Calculated properties

Crystal, Symmetry, Case, Method, Calculated bandgap energy [eV]
WMoSi4, P2, (001) plane strained biaxially by +1.5%, HSE06, 0.39
L12 TaCo3, Pm-3m, -, PBE+SOC, 0.00
Sr2Pb2O3S, Fmm2, (001) plane strained biaxially by -1.6%, r2SCAN+rVV10, 1.10
CsKClI, R3m, +2.25% shear strain between [1-100] and [0001], HSE06@PBE, 4.70